{"compound": "WRuB", "space_group": "Pnma", "method": "r2SCAN", "interband ε_2 at 0.5 eV": 62, "interband ε_2 at 0.75 eV": 51, "interband ε_2 at 1 eV": 33, "interband ε_2 at 1.25 eV": 25, "interband ε_2 at 1.5 eV": 25, "interband ε_2 at 2 eV": 29}
{"compound": "hexagonal La2Cu2SnGe", "space_group": "P-6m2", "method": "r2SCAN", "interband ε_2 at 3 eV": 12, "interband ε_2 at 5 eV": 9.1}